Simulation summary

## In3AlAs4 (P-43m), Ni on In's site, an ordered alloy
HSE06 results
distance from the Ni atom to its nearest neighbour, As (charge 0): 2.39 Å
displacement of the Ni atom from the lattice site (charge 0): 0.02 Å
distance from the Ni atom to its nearest neighbour, As (charge -1): 2.42 Å
displacement of the Ni atom from the lattice site (charge -1): 0.15 Å